Calculated properties

Crystal, System, Functional, Remark, Result
bilayer of SnSSe (S-Sn-Se from the bottom) on ZrSe2 in AbC AcB stacking, "stacking listed bottom to top, anions in uppercase, layers strained to a common in-plane lattice constant", rev-vdW-DF2 with spin-orbit coupling, "not checked against measurements; rough, as the gap is nearly or fully closed", vacuum-aligned VBM at Γ (upper-side vacuum) -5.350 eV; contribution of layer 1 from the bottom to the valence band maximum 100 %; contribution of layer 2 from the bottom to the valence band maximum 0.00 %; M-valley conduction band edge Ec relative to the vacuum level on the upper side -5.336 eV; CBM weight on layer 1 from the bottom 2 %; CBM weight on layer 2 from the bottom 98 %
short-circuited W(110)/wurtzite ZnO(0001)/W(110) capacitor, "8 cation planes thick, bcc W strained to fit the film, single domain, at the interface that the polarization points away from", r2SCAN+rVV10, not checked against measurements; an interface reacted, "surface density of contacts between the film's O and the electrode's W 24.4 per nm²; length of the shortest contact between oxygen in the film and tungsten in the electrode 1.99 angstrom; avg. contact length, film O to electrode W 2.10 angstrom; surface density of contacts between the film's Zn and the electrode's W 28.8 per nm²; length of the shortest contact between zinc in the film and tungsten in the electrode 2.70 angstrom; avg. contact length, film Zn to electrode W 2.97 angstrom"